Formula  Space group  System  Method  Result
Ni2AgSb  Fm-3m, #225  fixed Ni2CuSb cell  r2SCAN  electronic DOS in a window of about ±0.2 eV centered on the Fermi energy 0.429 states/eV per atom; mean carrier speed at the Fermi energy 7.406 10⁵ m/s; maximum local spin moment 0.000 μ_B; free-carrier plasma energy averaged over all directions 7.031 eV; bulk resistivity × MFP, directional mean 7.588 10⁻¹⁶ Ω m²
In4P3N  R3m, #160  -  PBEsol  electronic DOS in a window of about ±0.2 eV centered on the Fermi energy 0.065 states/eV per atom
ZrNiSi  I4/mmm, #139  -  PBEsol  electronic DOS in a window of about ±0.2 eV centered on the Fermi energy 0.685 states/eV per atom; shear modulus (VRH average) 100.8 GPa; modulus of elasticity (Hill average) 252.6 GPa; stiffness matrix element C11 270.2 GPa; stiffness matrix element C12 114.2 GPa; stiffness matrix element C13 109.6 GPa
Zr6RhNi  Pm-3, #200  fixed Nb6RhNi cell  r²SCAN+rVV10  electronic DOS in a window of about ±0.2 eV centered on the Fermi energy 0.946 states/eV per atom
SrMgZnGa2  I-4m2, #119  -  rev-vdW-DF2  electronic DOS in a window of about ±0.2 eV centered on the Fermi energy 0.430 states/eV per atom
V4NbC4  I4/m, #87  -  revTPSS  electronic DOS in a window of about ±0.2 eV centered on the Fermi energy 0.672 states/eV per atom
vanadium monosulfide (VS)  Cm, #8  -  r²SCAN+rVV10  electronic DOS in a window of about ±0.2 eV centered on the Fermi energy 0.450 states/eV per atom; mean carrier speed at the Fermi energy 1.574 10⁵ m/s
AgZnSn  P63mc, #186  -  PBEsol  electronic DOS in a window of about ±0.2 eV centered on the Fermi energy 0.484 states/eV per atom; free-carrier plasma energy averaged over all directions 5.888 eV; intraband plasma frequency ω_p (E ∥ ab) 6.271 eV; Drude plasma frequency for light polarized along c 5.037 eV; bulk resistivity × MFP, directional mean 11.69 10⁻¹⁶ Ω m²; resistivity–mean free path product in the basal plane 11.29 10⁻¹⁶ Ω m²
Hf2Au3Zn  P4mm, #99  -  PBEsol  electronic DOS in a window of about ±0.2 eV centered on the Fermi energy 0.730 states/eV per atom; stiffness matrix element C11 146.2 GPa; stiffness matrix element C12 161.0 GPa; stiffness matrix element C13 143.3 GPa; stiffness matrix element C33 198.2 GPa; stiffness matrix element C44 43.28 GPa
HfMoS3Te  P3m1, #156  at a pressure of 0.5 GPa  HSE06+D3(BJ)  electronic DOS in a window of about ±0.2 eV centered on the Fermi energy 0.477 states/eV per atom
aluminum (Al)  Fm-3m, #225  -  HSE06  electronic DOS in a window of about ±0.2 eV centered on the Fermi energy 0.351 states/eV per atom; mean carrier speed at the Fermi energy 15.91 10⁵ m/s
VP4  C2/c  -  HISS  electronic DOS in a window of about ±0.2 eV centered on the Fermi energy 0.291 states/eV per atom